DFT results

BaTl2Cr2O8 (space group R-3m) | r²SCAN | lattice parameter a 5.759 angstrom | c-axis length 22.21 angstrom
MgMnGe (100) (space group P4/nmm), 7.7 Å thick film | PBEsol | net magnetization 0.77 μ_B/atom
CuBO2 (space group I-42d), In_B, on 1 of 10 sublattice sites | PBEsol | substitution energy 3.33 eV
ordered AgGaS0.5Se1.5 (100) (space group C2), 10.9 Å thick film | GAM (remark: doubtful: it includes the strain energy of another functional's geometry) | γ_surf 0.44 J/m^2
ZrCu2Zn (space group Fm-3m) | HSE12s | theoretical band-gap energy 0.00 eV
MnGaAl2 (space group I4/mmm) | r²SCAN | net magnetization 0.60 μ_B/atom
Pb7S2Se5 (space group C2/m), I_S, on 1 of 6 sublattice sites | PBEsol | substitution energy 0.37 eV
PdNiSn4 (space group P21/c) | BEEF-vdW | average DOS within approximately ±0.4 eV of the Fermi level 0.381 states/eV per atom
GdPdSb, (10-10) film, t ≈ 8 Å, outermost Pd atoms replaced with Pt | r²SCAN | net magnetization 2.42 μ_B/atom
Sc2FeZnC (space group C2/m) | PBEsol+DMFT | largest screened d-shell local moment in the paramagnetic phase 0.210 Bohr magnetons | largest instantaneous d-shell magnetic moment 1.776 Bohr magnetons | quasiparticle mass enhancement 1/Z 1.260
ordered In0.5Ga0.5P (space group R-3m), Hg_In, on 1 of 8 sublattice sites | r²SCAN (remark: doubtful: the moment doesn't fit the electron count, so bands are partly filled on this k-mesh) | total magnetic moment per cell 0.556 Bohr magnetons | highest spin moment of any atom 0.056 Bohr magnetons
Hf2TiTe6 (space group C2/m) | optPBE-vdW (remark: doubtful: it includes the strain energy of another functional's geometry) | E_form -0.78 eV/atom
Ga2Sc3InN6 (space group P1) | HSE06 | crystal density 4.831 g/cm3 | mean distance to the closest neighbouring atom 2.014 angstrom | lattice parameter a 5.837 angstrom | lattice parameter b 5.838 angstrom | c-axis length 5.853 angstrom | mean separation ⟨d⟩ between indium and its 4 closest neighbors 2.157 angstrom
Mg2InBi (100) (space group Pmmn), 10.6 Å thick film | r²SCAN (remark: doubtful: the cells may differ in a second way, such as a distortion that only some of them made, so their differences needn't come from the stated change) | γ_surf 0.28 J/m^2
Fe10CoNi (space group P-1) | SevenNet-0 (machine-learned potential) | bulk elastic modulus 132 GPa
Ti3C2Si MAX phase, Nb_Si, on 1 of 8 sublattice sites | r²SCAN | lattice parameter a 3.060 angstrom | c-axis length 17.89 angstrom | ⟨dNN⟩ (dopant site, 6-fold coordination) 2.785 angstrom | lattice volume change on a per-atom basis 0.724 %
CrFe5Ni6 (100) (space group C2/m), 12.1 Å thick film | BEEF-vdW (remark: doubtful) | theoretical band-gap energy 0.00 eV
Cr2TiO4 (space group Fddd) | r2SCAN+rVV10 (remark: doubtful: it relaxed to a cell whose proportions differ from the given one's by over 8%) | highest spin moment of any atom 3.116 Bohr magnetons
LiInSi2O6 clinopyroxene (001), 5.1 Å thick film | r2SCAN+D3(BJ) | IP 6.25 eV
Sr3As2P (space group P-62m) | r²SCAN | V/N 30.1 Å^3/atom
MnVB6 (space group Cm) | r²SCAN | bulk elastic modulus 255 GPa
RhNi4Al5 (space group P4/mmm) | MACE-MPA-0 (machine-learned potential) | E_form -0.74 eV/atom
Ta4WMn5 (space group P4/mmm), (101) surface, 11.8 Å film | r²SCAN | γ_surf 3.71 J/m^2
RuRh4 (10-11) (space group R-3m), 4.6 Å thick film | PBEsol | γ_surf 2.87 J/m^2